DFT results

Calculations on Mo2 Nb3 W3 (Immm) with r2SCAN yield a hyperbolic spectral bandwidth Δ(ħω) of 0.00 eV and an average imaginary part of the interband relative permittivity (800–2500 nm) of 34.

With r2SCAN+rVV10, we obtain for Sb2F13 (P-1) a worst-axis ρ0λ of 415 ×10⁻¹⁶ Ω m² and a degree of transport spin polarisation of -100 %.

Calculations on Co1 Fe1 Mg14 O16 (Pmmm) with r2SCAN+U yield an energy above the hull (EAH) of 10 meV per atom and a calculated density of 3.93 g cm⁻³.

Calculations on EuIr3Ge7 (R-3c) with r2SCAN yield a Fermi-level DOS projected onto Eu 5d orbitals (per eV per Eu atom) of 0.081, a Fermi-level DOS projected onto Eu 4f orbitals (per eV per Eu atom) of 2.01, a Fermi-level DOS projected onto Ir 5d orbitals (per eV per Ir atom) of 0.17, a Fermi-level DOS projected onto Ge 4s orbitals (per eV per Ge atom) of 0.021 and a Fermi-level DOS projected onto Ge 4p orbitals (per eV per Ge atom) of 0.10.

Calculations on Dy1 Li4 Tb3 Te8 (R-3m) with r2SCAN+rVV10 shifted to the HSE06 gap (remark: 4f levels left out) yield a calculated energy difference ΔE (absorption onset minus band gap) of 1.26 eV, a threshold energy for direct absorption of 10 per micrometer of 2.82 eV, a direct-transition absorption coefficient α(589 nm) of 0.00 per μm and an ideal PCE at 0.5 μm absorber thickness (direct transitions only) of 3.8 %.

With r2SCAN, we obtain for Al3 Ni2 Zr1 (P6/mmm) a bare Drude plasma energy of 4.54 eV, a lowest unscreened intraband plasma energy over electric-field directions of 4.40 eV, a lowest plasmon excitation energy of 16.88 eV, a solar absorptivity of the opaque material of 46 %, a luminous transmittance of a 10 nm thick film of 26 % and a hyperbolic spectral bandwidth Δ(ħω) of 0.00 eV.

With r2SCAN, we obtain for Ir3 Nb2 Ru3 (Pmmm) a plasma energy ħω_p of 6.15 eV, an rms band velocity at the Fermi level of 5.07 ×10⁵ m/s, a ρλ of 7.37 ×10⁻¹⁶ Ω m², a ħω_p,min of 5.45 eV, a plasma frequency along the direction where it is highest of 6.50 eV and a resistivity scaling figure of merit ρλ for the best axis of 6.60 ×10⁻¹⁶ Ω m².

Calculations on LaFeGeN (P4/nmm) with r2SCAN yield a Bader partial charge averaged over La sites of 1.77 e, a Bader partial charge averaged over Fe sites of 0.17 e, a Bader partial charge averaged over Ge sites of -0.23 e and a Bader partial charge averaged over N sites of -1.71 e.

With r2SCAN, we obtain for Ga3 Nb12 Pd1 (Pmmm) a formation energy per atom of -0.23 eV atom⁻¹.

With r2SCAN, we obtain for F5 Pb1 Yb1 (C2/c) an energy offset ΔE to the next same-spin valence band of 0.00 eV and a depth of the opposite-spin valence-band top below the VBM of 0.53 eV.

Calculations on F2 Mn3 O4 Si1 (Pnma) with r2SCAN+U shifted to the HSE06 gap yield a zero-frequency electronic refractive index of 1.69, an electronic part of the relative permittivity (εel) of 2.84, an optical constant n at 589 nm of 1.71, a long-wavelength birefringence of 0.008, a birefringence at a wavelength of 589 nm of 0.009 and an Abbe's number of 51.

With r2SCAN+rVV10, we obtain for La3SnO (C2/m) a nearest-neighbour La–O distance of 2.39 angstrom and a nearest-neighbour La–Sn distance of 3.40 angstrom.